First-principles data

formula, space group, system, functional, remark, result
α-Al2O3, "R-3c, No. 167", "H in an interstitial position, charge 0, spin 1/2, about S6 symmetry, nucleus: Al with 6 O at 1.85 to 1.97 Å, 5.51 Å from the atom with the most spin, mean of 6 alike", HSE06, this charge is never the stable one, e²qQ/h of ²⁷Al 2.00 MHz; EFG asymmetry parameter η 0.08; net unpaired spin inside the atomic Voronoi polyhedron 0.000 electrons
gas-phase reaction AsH2(vinyl) → AsH3 + C2H2, -, -, ωB97M-V//PBE0-D3(BJ), not checked against measurements, one-step activation enthalpy at 298 K 364.9 kJ mol⁻¹; Gibbs activation energy of the one-step reaction at 298 K and 1 bar 366 kJ mol⁻¹; Gibbs activation energy of the one-step reaction at 500 K and 1 bar 366 kJ mol⁻¹; Gibbs activation energy of the one-step reaction at 700 K and 1 bar 366 kJ mol⁻¹
H interstitial in 1:3:2 (In:Ga:Zn) amorphous In-Ga-Zn oxide, -, 168-atom sample no. 5, HSE06, a learned potential made the glass; not checked against measurements; the RPA puts such levels lower in energy, "E_c − E(+1/-1) between the ground-state sites of the two charge states (q = -1: hydride only) -0.72 eV; thermodynamic (+1/-1) level measured downwards from the conduction band minimum, with the site optimized separately for each charge state -0.58 eV"
"RuCp2 adsorbed on Si(110), with one H on each top Si atom", -, "coverage 0.80 per nm², intact", r2SCAN+rVV10, not checked against measurements, "adsorption energy, negative when adsorption is favourable -0.40 eV"
wurtzite GaN, "P63mc, No. 186", "Ga vacancy paired with O on the N site, in its lowest form at each charge", DD-r2SCAN, the spin is unsure; not checked against measurements, "(0/-) defect level above the top of the valence band 1.73 eV; rate of change with pressure of E_T − E_V for the (0/-1) level -3 meV/GPa; d(E_C − E_T)/dp, 0/-1 level 40 meV/GPa"
gas-phase electron-impact dissociative ionization e + B2H6 → BH3⁺ + BH3 + 2e, -, -, CCSD(T)//ωB97X-D3(BJ), not checked against measurements, reaction threshold energy from thermochemistry at 0 K 13.60 eV
reaction of NbF5 with Si2H6 to form Nb(SiH3)F4 and SiH3F in the gas phase, -, -, PBE0-D3(BJ)//ωB97X-D3(BJ), "not checked against measurements; part of the path wasn't followed, so the barrier may be higher", enthalpy change from the separated reactants to the singlet activated complex at 298 K 89.2 kJ mol⁻¹
homogeneous gas reaction WO2Cl2 + CH4 → W(CH3O)(OH)Cl2 (addition route), -, -, ωB97X-D3(BJ), -, "entropy of activation at 298 K with respect to the free reactants (singlet channel, 1 bar standard state) -128.2 J/(mol K); ΔZPVE from the separated reactants to the singlet TS 1.4 kJ mol⁻¹"
gas-phase ion-pair formation e⁻ + Zn(CH2tBu)Cl → ZnCl⁻ + CH2tBu⁺ (rearranged) + e⁻, -, -, B2GP-PLYP-D3(BJ)//ωB97X-D3(BJ), not checked against measurements, reaction threshold energy from thermochemistry at 0 K 7.42 eV
wurtzite-type AlN with magnesium substituted on 8.33% and zirconium on 8.33% of the cation sites, -, "(0001) film at +3% biaxial strain, one quasi-random Al40Mg4Zr4N48 cell", HSE06 on r2SCAN+rVV10 geometries, this method missed its lab check, theoretical energy band gap (counting any defect levels) 3.57 eV
uncovered W(110) vs. NH2/NH-terminated amorphous Si3N4 (4.3 and 4.3 per nm² respectively), -, "initial uptake of MoCl5 after the inhibitor trichloro(propyl)silane (100 Pa; a full layer wherever it stays), precursor at 10 Pa", transition-state theory on r2SCAN+rVV10 (no better than guessing on published processes), "this method missed its lab check on sticking probabilities; first steps on ideal surfaces, not a film's selectivity; one patch of a glass that a learned potential made; the slab has a lower form; this approach missed its lab check on selectivity; uptake on Si3N4 is rough; uptake on W(110) is rough", log10 of the W(110)/Si3N4 uptake rate ratio at 250 °C 17.5
"GaN, layered hexagonal, buckling suppressed by constraint, Sc dopant on 16.7% of cation sites", -, "clamped to the wurtzite phase's (0001) plane at +2% biaxial strain, one quasi-random Ga40Sc8N48 cell", r2SCAN+rVV10, not checked against measurements, a-axis length 3.300 Å; c 4.769 Å
scission of SiH2F2* into SiH2F* and F* on the (100) face of the δ phase of Ni2Si terminated by Ni (axes b < a < c), -, -, rev-vdW-DF2, not checked against measurements, reaction energy with each species adsorbed separately 0.42 eV
amorphous-phase HfF4, -, "reaction Hf* + F* + HI(g) → HfI* + HF(g) at a top Hf atom (originally bonded to 6 F), 1.39 nm² cell", rev-vdW-DF2//r2SCAN+rVV10, not checked against measurements; one site of one small amorphous model, reaction energy for uptake of the ligand 0.37 eV
Si solute at the Σ9 (221)[1-10] STGB in fcc Ir, -, 1.13 solute atoms per nm², RPBE, the same calculation in r2SCAN missed its lab check, "segregation energy at the most favorable segregation site, referenced to the lowest-energy bulk Ir site (negative means segregation is favorable) -0.67 eV"
bare Ru(0001) as against amorphous TiO2 with 4.1 × 10¹⁴ OH/cm², -, "initial uptake of tricarbonyl(trimethylenemethane)ruthenium after the inhibitor butanal (100 Pa; a full layer wherever it stays), precursor at 10 Pa", transition-state theory on r2SCAN+rVV10 (no better than guessing on published processes), "this method missed its lab check on sticking probabilities; first steps on ideal surfaces, not a film's selectivity; one patch of a glass that a learned potential made; this approach missed its lab check on selectivity; uptake on Ru(0001) may be too high; uptake on TiO2 is rough", log10 of the Ru(0001)/TiO2 uptake rate ratio at 150 °C -1.8; log10 of the Ru(0001)/TiO2 uptake rate ratio at 250 °C -1.4